DFT results

Crystal & Case & Functional & Remark & Result \\
\hline
Ti(CH$_{3}$)(NH$_{2}$)Cl$_{3}$ + H → Ti(NH$_{2}$)Cl$_{3}$ + CH$_{4}$ reaction with all species adsorbed on N/Ti-terminated TiN(100) & - & r2SCAN+rVV10//rev-vdW-DF2 & the same calculation in rev-vdW-DF2 missed its lab check & activation barrier from the separately adsorbed reactants 1.39 eV \\
the gas-phase ligand exchange RuCp2 + Al(CH3)3 → Ru(CH3)Cp + Al(CH3)2Cp & - & PBE0-D3(BJ) on a saddle from the learned potential OrbMol-v2 & not checked against measurements; DFT didn't confirm this saddle & transition-state electronic energy relative to the separated reactants (singlet path, step 1 of 2) 136.7 kJ/mol \\
amorphous multicomponent oxide with In, Ga and Zn cations in a mole ratio of 3:1:2 & nearest metal to an H on metal at interstitial H (charge -1) & HSE06 on r2SCAN geometries & such values missed their lab check, which had only other elements; a learned potential made the glass; some sites include a lasting rearrangement of the glass; most sites probably have a lower form & size of the quadrupole coupling C_Q of ¹¹⁵In (mean over 8 sites where that is In) 373 MHz; size of the quadrupole coupling C_Q of ¹¹⁵In (lowest of 8 sites where that is In) 211 MHz; size of the quadrupole coupling C_Q of ¹¹⁵In (highest of 8 sites where that is In) 606 MHz; scatter (1σ) of the size of the quadrupole coupling C_Q of ¹¹⁵In (over 8 sites where that is In) 137 MHz; size of the quadrupole coupling C_Q of ¹¹⁵In (mean over the 3 sites where it's bonded to 4 O and 1 H) 363 MHz; size of the quadrupole coupling C_Q of ¹¹⁵In (mean over the 5 sites where it's bonded to 5 O and 1 H) 379 MHz \\
a-In-Ga-O (cation ratio In:Ga = 1:1) & O atom (neighbours Ga at 1.81 Å (which has 3 O), Ga at 1.96 Å (5 O), In at 2.19 Å (5 O); 3.11 Å from the defect) at an O vacancy (charge +1; the missing O was bonded to 1 In and 2 Ga; nearest metals Ga at 1.8 Å, Ga at 1.9 Å, In at 2.3 Å, In at 3.5 Å and Ga at 3.6 Å) & LAK on r2SCAN geometries & not checked against measurements; a learned potential made the glass; this form is never the stable one in HSE06 & isotropic ¹⁷O hyperfine coupling -38.9 MHz; principal ¹⁷O hyperfine value (smallest in size) -29.1 MHz; principal ¹⁷O hyperfine value (middle in size) -29.5 MHz; principal ¹⁷O hyperfine value (largest in size) -58.1 MHz \\
gaseous AsO & name: arsenic monoxide & binary-encounter-Bethe (BEB) theory on Hartree-Fock orbitals with an ωB97M-V threshold & not checked against measurements & total electron-impact ionization cross section at 10 eV 0.186 Å²; total electron-impact ionization cross section at 12 eV 0.465 Å²; total electron-impact ionization cross section at 15 eV 0.998 Å²; total electron-impact ionization cross section at 20 eV 2.03 Å²; total electron-impact ionization cross section at 30 eV 3.49 Å²; total electron-impact ionization cross section at 50 eV 4.59 Å² \\
Ta at the Σ3 (111)[1-10] symmetric tilt grain boundary (coherent twin) in fcc Cu & substituting for Cu, 3.01 solute atoms per nm² & r2SCAN + Landauer transport & this method missed its lab check on pure metals' clean boundaries; the solute hardly binds there; the solute's site lies off the boundary plane; may not be converged & specific resistance added to the clean boundary's 0.75 fΩ m²; specific resistance 0.775 fΩ m²; mean electron reflection probability 46.4 %; Landauer conductance per area 0.5984 ×10¹⁵ S/m² \\
amorphous multicomponent oxide with In, Ga and Zn cations in a mole ratio of 2:3:1 & Ga atom (neighbours O at 1.84, 1.85, 1.89 and 1.92 Å; nearest metal Zn at 3.03 Å; 4.39 Å from the defect) at an O vacancy (charge +1; the missing O was bonded to 1 In and 2 Ga; nearest metals Ga at 1.8 Å, Ga at 2.0 Å, In at 2.3 Å, Ga at 3.4 Å and Zn at 3.6 Å) & r²SCAN & a learned potential made the glass; this form is never the stable one in HSE06 & net s spin on the atom (in its PAW sphere) 0.004 electrons; net p spin on the atom (in its PAW sphere) 0.003 electrons; net d spin on the atom (in its PAW sphere) 0.001 electrons \\
bare (0001)-oriented ruthenium surface & C atom (in C6H5CoO; bonded to O and Co, and to 3 Ru of the surface) of reacted CoCp(CO)2 (split into C6H5CoO (on Ru) and CO (on Ru)), coverage = 0.99/nm2 & r2SCAN+rVV10 & other products may be lower & bond length C-O 1.24 Å; bond length C-Co 1.79 Å; shortest bond length C-Ru (to the surface) 2.14 Å; longest bond length C-Ru (to the surface) 2.29 Å; height above the adsorbate-free surface's top heavy atom 1.6 Å \\
gaseous Fe(OAc)2 & name: bis(acetato)iron & ωB97X-D3(BJ) & - & Hirshfeld charge on the Fe atom 0.54 e; Hirshfeld charge on each acetato ligand -0.27 e; Hirshfeld spin population on the Fe atom 3.71; Hirshfeld spin population on each acetato ligand 0.15 \\
amorphous multicomponent oxide with In, Ga and Zn cations in a mole ratio of 3:2:1 & O atom (bonded to 3 In and 1 Zn; 3.55 Å from the defect) at interstitial H (charge -1; as a hydroxyl; nearest metals Ga at 2.4 Å, Zn at 2.6 Å, In at 2.7 Å, Ga at 2.8 Å and In at 2.9 Å) & HSE06 on r2SCAN geometries & such values missed their lab check; a learned potential made the glass; it may ionize in a larger cell; metals trap two of the electrons, and in HSE06 such forms are almost never as stable as charge +1 & quadrupole coupling C_Q of ¹⁷O 3.15 MHz \\
aqueous conversion of [Fe(CH3N5)2(OH)2(H2O)2]⁺ (distorted octahedral, sextet, ligand bound by 2 ring N, protonated at ring N ×2) to [Fe(CH3N5)2(OH)2(H2O)]⁺ (trigonal bipyramidal, sextet, ligand bound by 2 ring N, protonated at ring N ×2) & balanced by liquid water; ligand, in any protonation state: 5-aminotetrazolate & ωB97M-V/SMD//B3LYP-D4 with no outer waters & not checked against measurements & standard Gibbs energy change at 25 °C 11.4 kJ/mol \\
the gas-phase dissociative ionization e⁻ + InEtCl2 → InEtCl + Cl⁺ + 2 e⁻ & - & PBE0-D3(BJ)//ωB97X-D3(BJ) & not checked against measurements & thermochemical threshold energy at 0 K 16.80 eV \\